- CaMgGe (P4/nmm, no. 129): HSE06 hybrid DFT second-order elastic constant C33 89.69 GPa, second-order elastic constant C44 39.38 GPa, isotropic Poisson ratio (VRH) 0.186, speed of sound (longitudinal, polycrystalline) 5.603 km/s, transverse wave speed cT in a polycrystalline solid 3.480 km/s, elastic Debye temperature θD 397.0 K
- AlB2N3 (Imm2), at 2 GPa: r2SCAN meta-GGA lowest Γ-point phonon frequency excluding acoustic modes (imaginary reported as negative) 367.7 cm⁻¹, average lattice thermal conductivity at 300 K 153.1 W m-1 K-1, orientation-averaged phonon thermal conductivity at 300 K for isotopically pure material 163.1 W m-1 K-1
- Zr6Sn2O (P-3m1): r2SCAN meta-GGA mass per unit volume 7.385 g/cm³, avg. NN distance rNN 2.462 Å, cell length a 6.360 Å, c 5.140 Å, d_avg (Zr site to first-shell neighbours) 2.271 Å
- BaSrLaRuO6 (R3, no. 146), +3% uniaxial strain along [11-20]: HSE06 hybrid DFT (remark: not the ground state; without LO-TO splitting) highest Γ-point phonon frequency 740 cm⁻¹
- Pt2ZnCu5 (I4/mmm, no. 139): DFT (PBEsol) bulk elastic modulus 194 GPa
- CuIn (P6_3/mmc, no. 194): LDA (VWN) D(E) averaged from about 0.2 eV below to about 0.2 eV above EF 0.449 states/eV per atom, mean Fermi speed 9.974 10⁵ m/s
- CdHgZn2Se4 (R3m, no. 160): DFT (PBEsol) second-order elastic constant C44 17.09 GPa, isotropic Poisson ratio (VRH) 0.346, speed of sound (longitudinal, polycrystalline) 3.638 km/s, transverse wave speed cT in a polycrystalline solid 1.766 km/s, elastic Debye temperature θD 201.1 K
- Ba2ZnAu (P3m1, no. 156): HSE06 hybrid DFT (remark: doubtful: it includes the strain energy of another functional's geometry) formation energy -0.30 eV atom⁻¹